* Hf1 O6 Si2 [C222, #21]: DFT (PBEsol) calculated E_g (direct) 5.245 eV
* titanium [Fm-3m, #225]: DFT (PBE) C44 57.76 GPa, VRH Poisson's ratio 0.347, longitudinal sound velocity v_l (polycrystalline) 5.854 km/s, polycrystalline transverse sound velocity 2.833 km/s, Θ_D (elastic) 365.9 K [experiment: Ti (P63/mmc): Poisson's ratio 0.345 (polycrystal), longitudinal speed of sound 6000 m/s (293 K), transverse speed of sound 3182 m/s (293 K), Debye temperature 430 K (approximate value)]
* C6 Pb1 Si5 [P3m1, #156], +0.8% (10-10) biaxial strain: GFN1-xTB (tight binding) atomic volume 12.3 Å3/atom
* Ti2HfCN2 [P3m1], +2% biaxial strain in the (0001) plane: WC electronic density of states near the Fermi level (within about 0.2 eV) 0.367 states/eV per atom
* Mo1 O6 W1 [P4/mmm, #123]: DFT (PBE) formation enthalpy -1.99 eV atom⁻¹
* Ta2Cr3NbC6 [Pmmm]: DFT (PBEsol) first-shell Nb bond distance (max.) 2.169 Å
* As1 In2 P1 [P-4m2, #115], [001] axis strained uniaxially by +1%: DFT (PBE) a-axis length 4.279 Å, cell parameter along the c axis 6.137 Å, calculated density 4.957 g/cc, mean nearest-neighbor separation 2.618 Å, minimum first-shell distance around P 2.603 Å, first-shell P bond distance (max.) 2.603 Å
* Be5Fe2Al4 [C2/m], -1.2% biaxial strain in the (001) plane: DFT (PBE) first-shell Al bond distance (max.) 2.979 Å, (001) out-of-plane strain 0.559 %
* Al1 B5 P6 [P-6m2, #187]: PET-OMAD-S+D3(BJ) (machine-learned potential) G_VRH 40.81 GPa, E_VRH 102.4 GPa, C11 327.8 GPa, C12 145.6 GPa, C13 -2.71 GPa, C33 36.66 GPa
* CuInSn [Cm]: PBE+D3(BJ)+SOC electronic density of states near the Fermi level (within about 0.2 eV) 0.342 states/eV per atom, average v_F 10.97 10⁵ m/s
* Ge3 Li1 Sr2 [Pnnm, #58]: DFT (PBEsol) calculated bandgap energy 0.00 eV
* B6P5N [Cm], +1.5% shear strain between [100] and [010]: GFN1-xTB (tight binding) hole conductivity effective mass (directional harmonic mean) 0.305 mₑ, E(ε) − E(0) 1.213 meV/atom, shearing stress 2.399 GPa